Simulation summary

formula, space group, functional, result
Cr3Ir, Pm-3n, r2SCAN meta-GGA, formation energy per atom 0.14 eV per atom
Hg2Zn4TeSSe4, C2, r2SCAN meta-GGA, computed minimum vertical band gap 0.780 eV